DFT results

crystal & system & method & remark & result \\
\hline
chlorine-passivated silicon (001) surface with 2×1 periodicity & reaction SiH3(g) + Cl* → SiH3Cl(g) (abstraction by a radical) at a surface Ge atom next to Si, 2.36 nm² simulation cell & HSE06-D3(BJ)//r2SCAN+rVV10 with a CCSD(T) cluster correction & not checked against measurements & reaction energy from separated reactants to separated products -1.07 eV; reaction energy ΔE, separated reactants → adsorbed products (before desorption) -1.38 eV; E$_{des}$ of the gaseous product 0.30 eV \\
dissociation of SiCl$_2$N(C(CH$_3$)(NCH$_3$))(CH$_3$)* into Me-amd* and SiCl$_2$* on Si-terminated CoSi$_2$(111) & Me-amd: N,N'-dimethylacetamidinate & r2SCAN+rVV10//rev-vdW-DF2 & not checked against measurements & energy change of the surface reaction, each species adsorbed on its own 0.25 eV \\
H–N bond scission of NH* to H* + N* over W(110) & - & RPBE//rev-vdW-DF2 & not checked against measurements & energy change of the surface reaction, each species adsorbed on its own -0.24 eV \\
amorphous TiO$_2$ surface bearing 4.1 OH groups per nm² & reaction O-H* + HfCpCl3 → O-Hf(C5H5)Cl2* + HCl (HfCpCl3 = trichloro(cyclopentadienyl)hafnium), 1.46 nm² periodic slab model & r2SCAN+rVV10 & not checked against measurements; one patch of a glass that a learned potential made & E(adsorbed products) − E(separated reactants) -1.31 eV; reaction energy from the separated reactants to the separated products -0.77 eV; product desorption energy 0.54 eV \\
reaction Co(Me-amd)2* → Co(CH3NC(CH3)NCH2)(Me-amd)* + H* on Al/Co-terminated CoAl(110) & Me-amd: N,N'-dimethylacetamidinate & RPBE//rev-vdW-DF2 & this method puts whole depositions too far uphill & energy change of the surface reaction, each species adsorbed on its own -0.60 eV \\
conversion of adsorbed BH$_3$ and adsorbed chlorine into adsorbed BH$_2$ and adsorbed HCl on Ru(0001) & - & optB88-vdW//rev-vdW-DF2 & not checked against measurements & energy change of the surface reaction, each species adsorbed on its own 2.03 eV \\
otherwise adsorbate-free Si(001)-(2×1) & reaction In(CH3)2* → InCH3* + CH3* (decomposition of an adsorbed fragment; the group's CH3 moves to a surface Si atom that is three or more bonds from its site, and its In atom bonds to a surface Si atom that is two bonds from its site) at the two atoms of one dimer (Si-In(CH3)2 and Si-CH3), 2.36 nm² simulation cell & r2SCAN+rVV10 & not checked against measurements; the path was followed in a higher electronic state; the surface rearranged as it relaxed & energy change of the reaction -1.58 eV \\
dissociation of adsorbed Si$_3$H$_8$ into adsorbed SiH$_3$SiHSiH$_3$ and an adsorbed H atom on Si-terminated MnP-type RhSi(011) (axes b < a < c) & - & optB88-vdW//rev-vdW-DF2 & not checked against measurements; an adsorbate has partly split & energy change of the surface reaction, each species adsorbed on its own -1.18 eV \\
reaction Al(acac)(CH3)2* → Al(acac)(CH3)* + CH3* on Rh(111) & acac: acetylacetonate & rev-vdW-DF2 & this method puts whole depositions too far uphill; a bond is so stretched that an adsorbate may be little more than its pieces & energy change of the surface reaction, each species adsorbed on its own -0.40 eV \\
CuCl(110) surface & ligand transfer Cl* + CF3COOH → CF3COO* + HCl, which hands CF3COO to a top Cu atom (originally bonded to 3 Cl), in-plane supercell area: 1.60 nm2 & r2SCAN+rVV10 & not checked against measurements; the ligand ends on another atom; the whole slab distorted, so it may not be the real surface & reaction energy from the separated reactants to the separated products 0.60 eV \\
bare TiN(100) & reaction AlHMe2 → AlMe2* + H* (AlHMe2 = hydridodimethylaluminium), 1.16 nm² cell & rev-vdW-DF2//r2SCAN+rVV10 & not checked against measurements; a structure isn't fully relaxed & E(adsorbed products) − E(separated reactants) -0.74 eV \\
the reaction SiCl3N(C(CH3)(NCH3))(CH3)* → Me-amd* + SiCl3* on Ni-terminated δ-Ni2Si(100) (axes b < a < c) & Me-amd: N,N'-dimethylacetamidinate & RPBE//rev-vdW-DF2 & not checked against measurements; a lower, chelated state may have been missed & energy change of the surface reaction, each species adsorbed on its own -1.05 eV \\
elementary step Al(CH$_3$)I* + * → Al(CH$_3$)* + I* on Mo(111) & - & rev-vdW-DF2 & this method puts whole depositions too far uphill & energy change of the surface reaction, each species adsorbed on its own -0.57 eV \\
splitting of chemisorbed or physisorbed CH$_3$NC(CH$_3$)NCH$_2$ into CH$_3$CNCH$_3$* + CH$_2$N* on aluminum-terminated θ-CuAl$_2$(001) & - & optB88-vdW//rev-vdW-DF2 & not checked against measurements & energy change of the surface reaction, each species adsorbed on its own -0.10 eV \\
the reaction OSiO* → SiO* + O* on Co/Si-terminated CoSi(100) & - & RPBE//rev-vdW-DF2 & not checked against measurements & energy change of the surface reaction, each species adsorbed on its own 0.65 eV \\
the reaction SiHN(C(CH3)(NCH3))(CH3)* → Me-amd* + SiH* on Ni/Si-terminated NiSi(111) & Me-amd: N,N'-dimethylacetamidinate & RPBE//rev-vdW-DF2 & not checked against measurements; the surface itself rearranges & energy change of the surface reaction, each species adsorbed on its own -1.07 eV \\
the reaction SiCl2F2* → SiClF2* + Cl* on Si-terminated C49-TiSi2(021) (axes a < c < b) & - & RPBE//rev-vdW-DF2 & not checked against measurements & energy change of the surface reaction, each species adsorbed on its own -0.63 eV \\
amorphous SiO$_2$ surface bearing 4.1 OH groups per nm² & reaction O-H* + Ru(dmpd)2 → O-Ru(dmpd)* + Hdmpd (Ru(dmpd)2 = bis(2,4-dimethylpentadienyl)ruthenium) at a full inhibitor layer of acetic acid (bound by AcOH + OH* → C2H3O2* + H2O; 3.4 per nm²), 1.45 nm² periodic slab model & rev-vdW-DF2//r2SCAN+rVV10 & not checked against measurements; one patch of a glass that a learned potential made; the slab has a lower form & E(adsorbed products) − E(separated reactants) 0.62 eV; reaction energy from the separated reactants to the separated products 0.67 eV \\
amorphous Si$_3$N$_4$ surface with 4.3 NH$_2$ nm⁻² and 4.3 NH nm⁻² & reaction N-H* + hexyne → N-(hexyne·H)* (hexyne = 3-hexyne), 1.16 nm² periodic slab model & r2SCAN+rVV10 & not checked against measurements; its edge-sharing tetrahedra may be unusually reactive; one patch of a glass that a learned potential made; the slab has a lower form & E(adsorbed products) − E(separated reactants) -1.55 eV \\
SiClF$_3$(ads) → SiF$_3$(ads) + Cl(ads) on Si-terminated PtSi(011) (axes b < a < c) & - & r2SCAN+rVV10//rev-vdW-DF2 & not checked against measurements & energy change of the surface reaction, each species adsorbed on its own -1.51 eV \\
elementary step CC(O)O* + * → CCO* + O* on Cu(111) & - & rev-vdW-DF2 & not checked against measurements & energy change of the surface reaction, each species adsorbed on its own -0.86 eV \\
the reaction Ir(cyclo[CCHCHCHCH])* → Ir* + cyclo[CCHCHCHCH]* on Si-terminated IrSi(011) (axes b < a < c) & - & RPBE//rev-vdW-DF2 & this method puts whole depositions too far uphill & energy change of the surface reaction, each species adsorbed on its own 1.18 eV \\
conversion of adsorbed H$_2$O and adsorbed chlorine into adsorbed HCl and adsorbed OH on Ni(111) & - & r2SCAN+rVV10//rev-vdW-DF2 & not checked against measurements & energy change of the surface reaction, each species adsorbed on its own 1.23 eV \\
the reaction NH3* → NH2* + H* on Si-terminated hexagonal MoSi2(10-11) & - & rev-vdW-DF2 & not checked against measurements & energy change of the surface reaction, each species adsorbed on its own -0.74 eV \\